Calculated properties

AlRuMnMo (space group F-43m) was studied in DFT (r2SCAN), where its lightness (L*) equals 79, its a* equals 4, its CIELAB yellow-blue coordinate b* equals -1 and its C* equals 4. Cu2Ca4SrN4 (space group P4/ncc) was studied in DFT (r2SCAN), where its bulk modulus divided by modulus of rigidity equals 2.02, its longitudinal sound velocity equals 5.82 km/s, its shear wave velocity equals 3.18 km/s, its average speed of sound equals 3.54 km/s, its T_D equals 399 K and its minimum lattice thermal conductivity equals 0.97 W m-1 K-1. In7AuBa2 (space group P-4m2) was studied in DFT (r2SCAN), where its calculated band gap E_g equals 0.00 eV. Within DFT (r2SCAN), AuSr2Ge3 (space group Fmmm) is found to have a reflectance at 450 nm of 43 %, a reflectance at 550 nm of 45 %, a reflectance at 633 nm of 40 % and a reflectance at 650 nm of 40 %. Cr2AgTe4 (space group Fd-3m) was studied in r2SCAN+rVV10, where its magnetization M equals 0.81 μB/atom. MnPt5 (space group C2/m) was studied in DFT (r2SCAN), where its electron occupation of the 3d subshell per manganese atom equals 5.4, its normalized first moment of the occupied Mn 3d projected density of states about E_F equals -2.95 eV, its electron occupation of the 5d subshell per platinum atom equals 9.0 and its normalized first moment of the occupied Pt 5d projected density of states about E_F equals -3.39 eV. Within r2SCAN+rVV10, C7H6CuN5 (space group P21) is found to have a ⟨q_Bader⟩(Cu) of 0.78 e, a ⟨q_Bader⟩(C) of 0.29 e, a ⟨q_Bader⟩(N) of -0.66 e and a ⟨q_Bader⟩(H) of 0.08 e. C6H7BrN2O2 (space group Fdd2) was studied in r2SCAN+rVV10, where its formation energy equals -0.18 eV/atom.